Simulation summary

CdZnMg2TeSe3 (space group Cm, No. 8) was studied in hybrid DFT (HSE06), where its theoretical band-gap energy equals 1.98 eV.